Computed values

[GGA-PBEsol] Pd2Ag5 intermetallic (C2/m), neutral Pd vacancy, 28-atom simulation cell: electronic density of states near the Fermi level (within about 0.4 eV) = 0.289 states/eV per atom
[MS1] ordered Si0.5Ge0.25Sn0.25 (P3m1), Mg substituting for Sn (next to 3 Ge and 1 Si), site fraction 1/12 (remark: doubtful: it includes the strain energy of another functional's geometry): ΔE_sub = 0.5 eV
[r2SCAN+rVV10] yttrium gallium iodide YGaI4 (C2/m), neutral Y antisite on the Ga site, 36-atom host supercell, chemical potentials taken from the elemental phases: formation enthalpy = -1.5 eV
[SOGGA] calcium gold germanide Ca3Au4Ge2 (C2/m), (110) surface, 8.2 Å thick film: WF = 3.4 eV
[PET-OMAD-S (machine-learned potential)] NbVAl6 (P4/mmm), neutral Al vacancy (next to 8 Al and 4 V), 32-atom cell, from the pure elements: formation enthalpy = 2.0 eV
[DFT-LDA] indium copper manganese sulfide In2CuMnS4 (I-42m), neutral In vacancy, 32-atom simulation cell: electronic density of states near the Fermi level (within about 0.4 eV) = 0.203 states/eV per atom, spin polarization near the Fermi level = -46.68 %, net spin magnetization integrated over the cell = 19.48 μB, maximum spin magnetic moment on a single atom = 4.579 μB
[HSE03] Ni2Al5 intermetallic (C2/c), (001) surface, 16.5 Å thick film: calculated electronic band gap = 0.0 eV
[r²SCAN] La5ZnPb3 intermetallic (P63/mcm), neutral Zn vacancy, 36-atom host supercell, chemical potentials taken from the elemental phases: formation enthalpy = 0.3 eV
[AM05] ordered Sn0.5Si2.5Ge2C (P3m1): electronic density of states near the Fermi level (within about 0.4 eV) = 0.096 states/eV per atom
[r²SCAN] 2H-cuprous aluminate, Zr substituting for Cu, site fraction 1/8: lattice parameter a = 2.846 Å, c lattice constant = 11.58 Å, mean dopant-site bond length (CN = 2) = 2.046 Å, volume change per atom = 2.631 %
[DFT-LDA] LaAuAl5Ga intermetallic (P4mm) (remark: doubtful: it includes the strain energy of another functional's geometry): E_mix (ref. LaAuGa6 and LaAuAl6, both P4/mmm) = -59.48 meV/atom
[r2SCAN+D3(BJ)] WSe6ICl6 (P-1), neutral Cl antisite on the Se site (site 3 of 3), 28-atom simulation cell: electronic density of states near the Fermi level (within about 0.4 eV) = 0.541 states/eV per atom